First-principles data

| compound | symmetry | system | method | remark | result |
|---|---|---|---|---|---|
| RhPtCu2Te8 | C2/m | - | vdW-DF2 | - | electronic DOS in a window of about ±0.4 eV centered on the Fermi energy 0.488 states/eV per atom |
| B6N5Sb | Pmm2 | - | hybrid DFT (HSE06) | - | electronic DOS in a window of about ±0.4 eV centered on the Fermi energy 0.082 states/eV per atom |
| SnPtMo2S8 | P-6m2 | - | GFN1-xTB (tight binding) | doubtful: it relaxed to a cell whose proportions differ from the given one's by over 8% | electronic DOS in a window of about ±0.4 eV centered on the Fermi energy 0.363 states/eV per atom |
| Mn2Al | Fmmm | - | hybrid DFT (HSE06) | doubtful: a missing or small moment may come from starting with too little spin, or none | electronic DOS in a window of about ±0.4 eV centered on the Fermi energy 0.665 states/eV per atom |
| NiPtTe10 | C2/m | - | SOGGA | - | electronic DOS in a window of about ±0.4 eV centered on the Fermi energy 0.446 states/eV per atom; enthalpy of mixing ΔH_mix from the P2/m end members PtTe5 and NiTe5 2.807 meV atom⁻¹ |
| AgMg5 | P-62m | - | rVV10 | - | electronic DOS in a window of about ±0.4 eV centered on the Fermi energy 0.322 states/eV per atom |
| WTiSe3Te | P3m1 | - | rVV10 | - | electronic DOS in a window of about ±0.4 eV centered on the Fermi energy 0.436 states/eV per atom |
| PdAl | R-3m | - | vdW-DF2 | - | electronic DOS in a window of about ±0.4 eV centered on the Fermi energy 0.342 states/eV per atom |
| Ag2Au4In | Cm | - | DFT-PBEsol | - | electronic DOS in a window of about ±0.4 eV centered on the Fermi energy 0.281 states/eV per atom; highest phonon frequency at q = 0 for the cell used in the calculation 146.2 cm^-1; enthalpy of mixing ΔH_mix from the C2/m end members Ag6In and Au6In -41.39 meV atom⁻¹ |
| TaB2 | P63/mmc | - | WC | - | electronic DOS in a window of about ±0.4 eV centered on the Fermi energy 0.108 states/eV per atom |
| Zr3Ti6C2N | C2/m | - | hybrid DFT (HSE06) | - | electronic DOS in a window of about ±0.4 eV centered on the Fermi energy 0.543 states/eV per atom; highest phonon frequency at q = 0 for the cell used in the calculation 649.1 cm^-1; enthalpy of mixing ΔH_mix from the Cmmm end members ZrTi2N and ZrTi2C -0.491 meV atom⁻¹ |
| TaB2F8 | C2/m | same cell size and shape as VB2F8 | rVV10 | - | electronic DOS in a window of about ±0.4 eV centered on the Fermi energy 0.683 states/eV per atom |
| VTaGe4 | P-1 | - | N12 | - | electronic DOS in a window of about ±0.4 eV centered on the Fermi energy 0.394 states/eV per atom |
| Y2Sc2SeS3 | Pm | - | SCAN | - | electronic DOS in a window of about ±0.4 eV centered on the Fermi energy 0.399 states/eV per atom |
| HfTaTi4 | C2/m | - | r²SCAN+SOC | - | electronic DOS in a window of about ±0.4 eV centered on the Fermi energy 1.092 states/eV per atom |
| Hf8In | I4/mmm | - | rev-vdW-DF2 | - | electronic DOS in a window of about ±0.4 eV centered on the Fermi energy 0.969 states/eV per atom |